Computed values

* Zr-Mn-Cu compound ZrMnCu4 (space group F-43m, No. 216): DFT-r2SCAN magnetization M 0.65 Bohr magnetons per atom
* rubidium sodium zirconium telluride (RbNaZrTe3) (space group C2/c, No. 15): r2SCAN+rVV10 electric field gradient V_zz at Rb -1.82 ×10²¹ V/m², Rb-site field-gradient asymmetry parameter 0.59, Rb quadrupolar coupling constant C_Q (absolute value) 5.89 MHz, highest-frequency Rb NQR line 3.11 MHz, electric field gradient V_zz at Na -0.43 ×10²¹ V/m², Na-site field-gradient asymmetry parameter 0.08
* barium mercury fluoride (Ba2HgF6) (space group Immm, No. 71): DFT-r2SCAN nearest-neighbour bond length d(Hg–F) 2.41 Å, nearest-neighbour bond length d(Ba–F) 2.63 Å
* Ag-Bi compound Ag3Bi (space group P63/mmc, No. 194): DFT-r2SCAN color coordinate L* 84, a* (CIELAB colour) 2, colour coordinate b* 3, C* 4
* Sc2MnCo3 (space group P63/mmc): DFT-r2SCAN plasma energy ħω_p 3.11 eV, rms electron group velocity at E_F 2.92 ×10⁵ m/s, ρ_0λ product 17.0 ×10⁻¹⁶ Ω m², ω_p,min 3.03 eV, largest principal plasma frequency 3.27 eV, product of bulk resistivity and mean free path (ρ_0λ) along the optimal axis 16.5 ×10⁻¹⁶ Ω m²
* Pd-Pt-Sn compound Pd5PtSn4 (space group Immm, No. 71): DFT-r2SCAN reflectivity (450 nm) 52 %, reflectivity (550 nm) 55 %, reflectivity (633 nm) 52 %, reflectivity (650 nm) 53 %
* LiPaAsO (space group P4/nmm, No. 129): DFT-r2SCAN E_form -2.08 eV per atom
* copper mercury aluminum sulfide (CuHg2AlS4) (space group I-4, No. 82): DFT-r2SCAN 3d-projected electron count per Cu site in the occupied bands 9.8, centre of gravity of the occupied Cu 3d states with respect to the top of the valence band -1.33 eV, 5d-projected electron count per Hg site in the occupied bands 10, centre of gravity of the occupied Hg 5d states with respect to the top of the valence band -6.99 eV, 3p-projected electron count per Al site in the occupied bands 1.6, 3p-projected electron count per S site in the occupied bands 4.9